Simulation summary

bare Si(100)-p(2×2) with asymmetric dimers, reaction ZrCp(NMe2)3 → Zr(C5H5)(NMe2)2* + NMe2* (dissociative adsorption), 1.18 nm² cell
functional: HSE06-D3(BJ)//r2SCAN+rVV10
remark: crowded by its periodic images; its k-points omit Γ, so the gap may be too wide
theoretical gap of the thin slab with its surface states (at the transition state): 0.97 eV

amorphous In-Ga-Zn-O (In:Ga:Zn = 1:1:2), In atom (with a share of the trapped electrons; neighbours O at 2.15, 2.24, 2.32 and 2.33 Å; nearest metal Zn at 2.67 Å; 1.89 Å from the defect) at an O vacancy with one H 3.7 Å away (charge -1; as H on metal; the missing O was bonded to 2 Ga and 1 Zn; the metals nearest to the vacant site are Zn at 1.4 Å, In at 1.9 Å, Zn at 2.3 Å, Ga at 3.0 Å and Zn at 3.3 Å)
functional: HSE06 ΔSCF on r2SCAN geometries
remark: not checked against measurements; a learned potential made the glass; metals trap two of the electrons, and in HSE06 such forms are almost never as stable as charge +1; without the cell's charged background, about 0.2 eV higher per unit of positive charge
core-level In 3d binding-energy shift (relative to its element's mean in the defect-free film): -0.47 eV